Computed values

clean ruthenium (0001) versus OH-terminated amorphous Ta2O5 (4.7 OH/nm²), initial uptake of bis(ethylcyclopentadienyl)ruthenium after the inhibitor aniline (100 Pa; a full layer wherever it stays), precursor pressure of 10 Pa | transition-state theory on optB88-vdW//r2SCAN+rVV10 (no better than guessing on published processes) (remark: r2SCAN+rVV10 missed its lab check on sticking probabilities; first steps on ideal surfaces, not a film's selectivity; one patch of a glass that a learned potential made; the slab has a lower form; this approach missed its lab check on selectivity; uptake on Ru(0001) may be too high; uptake on Ta2O5 is rough) | log10 uptake rate on Ru(0001) minus log10 uptake rate on Ta2O5 at 250 °C: 33.4 | log10 uptake rate on Ru(0001) minus log10 uptake rate on Ta2O5 at 350 °C: 29.0